DFT results

lone cobalt adatom on a pseudomorphic Al monolayer film on Ru(0001) by r²SCAN+rVV10 (remark: functionals disagree on its spin; the added element's arrangement is assumed) -> shortest distance to an Al atom at the transition state of the lowest-barrier hop 2.33 angstrom, saddle-point height over the outermost atom of the clean surface, lowest-energy hopping path 1.75 angstrom, adatom spin moment magnitude (Hirshfeld) at the lowest-barrier hopping saddle point 1.74 Bohr magnetons